At the r2SCAN level, Pd substituting for Ni in CaYNi4Si4 (space group Cmmm) (1 in 12) shows a substitution energy of -0.19 eV. At the PBEsol level, a Pd-for-Ir substitution in Ti2Ir2Au (space group P4/mbm) (1 out of 12) shows a substitution energy of 0.21 eV. At the HSE06 level, a Ba-for-La substitution in La4AgGa (space group P4/mcc) (1 out of 16) shows a substitution energy of 0.46 eV. At the TM level, a Fe-for-Co substitution in ScCoTiSi2 (space group C2/m) (1 out of 6) (remark: doubtful: it includes the strain energy of another functional's geometry) shows a substitution energy of 0.36 eV. According to MACE-MPA-0 (machine-learned potential), an As-for-Se substitution (site 3 of 3) in Mg3Zn5S5Se3 (space group Pm) (1 out of 6) has a substitution energy of 1.80 eV. According to PBEsol, Hf substituting for Zr (site 1 of 2) in ZrCuGa (space group P-6m2) (1 in 12) has a substitution energy of 0.13 eV. At the PBEsol level, W substituting for Ti in Ti2InGa (space group P4/mmm) (1 in 16) shows a substitution energy of 1.44 eV. At the r2SCAN level, an Ag-for-Mg substitution in BaMgGa (space group P4/nmm) (1 out of 8) shows a substitution energy of 0.31 eV. According to SCAN+rVV10, a Ni-for-Co substitution in SrCo2Ga3 (space group Cmcm) (1 out of 8) (remark: doubtful: it includes the strain energy of another functional's geometry) has a substitution energy of -0.60 eV. At the HSE06 level, a Cl-for-F substitution in PdNF (space group P-1) (1 out of 12) (remark: doubtful: it includes the strain energy of another functional's geometry) shows a substitution energy of 1.33 eV. At the PBEsol level, a Sr-for-Ir substitution in IrN2 (space group P21/c) (1 out of 12) shows a substitution energy of 1.38 eV. According to SevenNet-0 (machine-learned potential), a Pd-for-Ag substitution (next to 5 Ag, 4 Sc and 1 Ti) in ScTiAg4 (space group P4/mmm) (1 out of 16) has a substitution energy of -1.13 eV.